Computed values

Sr-deficient perovskite SrTiO₃ with 1 Sr-site vacancy and 1 Sr-site Ti per 4 f.u., fully optimized lattice, most stable atomic arrangement found
functional: DFT (LDA)
remark: not checked against measurements
energy relative to 0.5 perovskite SrTiO3 + 0.75 rutile TiO2: 424.2 meV per formula unit